compound & symmetry & system & functional & PBEsol band gap [eV] \\
\hline
LuCCl & C2/m & compare: mixture & GGA-PBEsol & 0.00 \\
radium scandium oxide (Ra$_5$Sc$_4$O$_{11}$) & Cc & compare: mixture & GGA-PBEsol & 2.01 \\